Computed values

Crystal & Symmetry & System & Functional & Remark & Formation energy [eV per atom] \\
\hline
MoPt3 & P63/mmc & - & DFT-PBEsol & - & -0.26 \\
Hf$_{4}$Mn$_{2}$Fe$_{5}$Co & #12 & - & DFT-HSE06 & doubtful: it includes the strain energy of another functional's geometry & 0.04 \\
AgCu4 & I4/mmm & - & PET-OMAD-S (machine-learned potential) & - & 0.06 \\
LaPd$_{4}$Sn$_{2}$ & #140 & - & DFT-r2SCAN & - & -0.75 \\
NbCr$_{2}$SeS$_{5}$ & #8 & - & r2SCAN+rVV10 & - & -0.97 \\
WCr & #221 & - & DFT-HSE06 & doubtful: it includes the strain energy of another functional's geometry & 0.47 \\
SrCa$_{3}$Ru$_{2}$Ga$_{2}$ & #8 & - & SOGGA11 & doubtful: it includes the strain energy of another functional's geometry & -0.24 \\
Nb5MoC6 & P-62m & - & DFT-r2SCAN & - & -0.24 \\
AlVO4 & Cmcm & - & DFT-PBEsol & - & -2.69 \\
BaSrAg$_{2}$Sb$_{2}$Se$_{6}$ & #6 & - & DFT-r2SCAN & - & -0.92 \\
Mg$_{2}$CdZnTe$_{4}$ & #160 & - & r2SCAN+SOC & doubtful: it includes the strain energy of another functional's geometry & -0.79 \\
TiVC & #160 & - & PET-OMAD-S (machine-learned potential) & - & -0.61 \\
BaAlGaO$_{4}$ & #173 & - & DFT-HSE06 & - & -2.73 \\
SrAg$_{3}$Al$_{2}$ & #191 & - & DFT-HSE06 & - & -0.22 \\
Sr$_{2}$VN$_{3}$ & #15 & - & DFT-HSE06 & doubtful: it includes the strain energy of another functional's geometry & -1.23 \\
ZnIr$_{2}$Sn$_{2}$ & #164 & - & r2SCAN+rVV10 & - & -0.24 \\
Cr$_{2}$GaN & #160 & - & GAM & doubtful: it includes the strain energy of another functional's geometry & 0.02 \\
Sc$_{6}$As$_{2}$SeS & #6 & - & DFT-HSE06 & doubtful: it includes the strain energy of another functional's geometry & -1.40 \\
Hf$_{2}$Nb$_{2}$CN$_{3}$ & #10 & - & DFT-PBEsol & - & -1.32 \\
InBi$_{2}$Te$_{4}$ & #166 & nanosheet, 1 layer & SCAN+rVV10 & doubtful: it includes the strain energy of another functional's geometry & -0.13 \\
Pd$_{3}$Sb$_{2}$ & #72 & - & rMS-RPBEl & doubtful: it includes the strain energy of another functional's geometry & -0.49 \\
In2Sn5 & Immm & - & DFT (LDA) & doubtful: it includes the strain energy of another functional's geometry & 0.06 \\
IrRh$_{2}$Co$_{3}$Ni$_{2}$ & #12 & - & MACE-MPA-0 (machine-learned potential) & - & 0.05 \\
FrGaP & Immm & - & r2SCAN+SOC & doubtful: it includes the strain energy of another functional's geometry & -0.45 \\
Mg12Zn2In3Ga & P-6 & - & MS2 & doubtful: it includes the strain energy of another functional's geometry & -0.10 \\
Ca$_{2}$Mg$_{3}$Y & #123 & - & PET-OMat-S (machine-learned potential) & - & -0.08 \\
Rh$_{3}$In & #59 & - & DFT-PBEsol & - & -0.13 \\
Mg3Zn2Cd4Se9 & Cm & - & PET-MAD-S 1.6 (machine-learned potential) & - & -1.02 \\
BaPdInGa & #160 & - & optB88-vdW & doubtful: it includes the strain energy of another functional's geometry & -0.58 \\
PdGeBi & #12 & - & DFT-HSE06 & doubtful: it includes the strain energy of another functional's geometry & -0.27 \\
Y$_{3}$CuAl$_{5}$ & #189 & - & DFT-HSE06 & doubtful: it includes the strain energy of another functional's geometry & -0.57 \\
Ag$_{2}$Cu$_{2}$Al & #156 & - & MS-B86bl & doubtful: it includes the strain energy of another functional's geometry & 0.01 \\